Computed values

crystal, case, functional, remark, binding energy (positive if bound) relative to a free S atom (Fermi level at the VBM of amorphous InGaZn4O7) [eV], binding energy (positive if bound) relative to a free S atom (Fermi level at mid-gap of amorphous InGaZn4O7) [eV]
an O vacancy with added S near the interface of amorphous HfO2 on amorphous InGaZn4O7, 0.2 Å into the amorphous HfO2 from interface 1, HISS, one site in one model; the defect moves or rebonds away from this site; a lower structure may be missing; the passivant doesn't stay bonded at the defect; includes a wider rearrangement of the stack; an unsure charge correction; its depth differs with its charge; not checked against measurements, 12.19, 5.40